Calculated properties

r²SCAN gives Na3ScO2N6 [C2/m] (remark: without LO-TO splitting) a highest-frequency Γ mode without LO–TO splitting of 2321 cm⁻¹.

r²SCAN gives Zr2HfO6 [P42/nmc] (remark: without LO-TO splitting) a highest-frequency Γ mode without LO–TO splitting of 658 cm⁻¹.

GGA-PBEsol predicts that GdNbO4 (gadolinium niobate) [C2/c] (remark: without LO-TO splitting) has a highest-frequency Γ mode without LO–TO splitting of 791 cm⁻¹.

r2SCAN+D4 predicts that PtC2O2Cl2 [Cmcm] (remark: without LO-TO splitting) has a highest-frequency Γ mode without LO–TO splitting of 2208 cm⁻¹.